CaSn2S3 (space group I4/mmm); DFT (LDA) (remark: doubtful: the gap is so narrow that the bands may be inverted); hole effective mass mh* harmonically averaged over directions 0.072 m_0
Cu3SbTe2S2 (space group P1); DFT (LDA); DOS within ~0.4 eV of EF 0.435 states/eV per atom
Cs2ThCl6 (space group Fm-3m), (111) slab, film 6.2 angstroms in thickness; hybrid DFT (HSE06); theoretical band gap 6.74 eV
ScTi4Ir5 (space group P4/mmm), (110) slab, film 6.2 angstroms in thickness; hybrid DFT (HSE06) (remark: doubtful: it includes the strain energy of another functional's geometry); surface energy σ 2.34 J/m^2
LiFeSiO4 (space group Pc); HISS; theoretical max. energy gap near EF 5.278 eV; theoretical HOMO-LUMO gap 5.278 eV; largest local magnetic moment (spin contribution) 4.079 μB
Zr5Al2Sn (space group Fmmm), point defect V_Zr^{0} (14-fold site), 32-atom host supercell; r2SCAN-L; DOS within ~0.4 eV of EF 1.057 states/eV per atom
SrCa6Mg2 (space group P4/mmm), neutral Sr vacancy, 36-atom cell; DFT (r2SCAN); DOS within ~0.4 eV of EF 1.034 states/eV per atom
Y6Cu6Te2Se (space group P-62m); DFT (r2SCAN); DOS within ~0.4 eV of EF 0.604 states/eV per atom; ΔE_mix vs. P-6m2 Y2Cu2Te and P-6m2 Y2Cu2Se 6.147 meV per atom
FeIr2 (space group P-3m1), (11-20) slab, film 4.0 angstroms in thickness; hybrid DFT (HSE06) (remark: doubtful: it includes the strain energy of another functional's geometry); surface energy σ 2.76 J/m^2
Ba6NiCu (space group P-31c); hybrid DFT (HSE06) (remark: doubtful: it includes the strain energy of another functional's geometry); ΔEf 0.00 eV atom⁻¹
MnTe2 (space group P-3m1), 2D sheet, 2-layer-thick film; r2SCAN+rVV10; net magnetization 1.02 Bohr magnetons per atom
CsNaCd2Sb2 (space group P-3m1); r2SCAN+D3(BJ)-ATM; ΔEf -0.48 eV atom⁻¹
Pd12AuIn3 (space group P4/mmm), point defect Ge_In (site 2 of 2), sublattice concentration 1/6; DFT-PBEsol; substitution energy E_sub 0.28 eV
TiVSi4 (space group C2/m), (001) surface, 21.2 Å film; DFT (LDA); DOS within ~0.2 eV of EF 0.432 states/eV per atom
wurtzite MgSe, point defect Ca_Mg, sublattice concentration 1/18; DFT (r2SCAN); a-axis lattice constant 4.252 Å; length of lattice vector c 6.831 Å; ⟨dNN⟩ (dopant site, 4-fold coordination) 2.791 Å; ΔV_atom/V_atom 1.657 %
Sn2WMo2S10 (space group Cm); r2SCAN+D3(BJ); ΔEf -0.59 eV atom⁻¹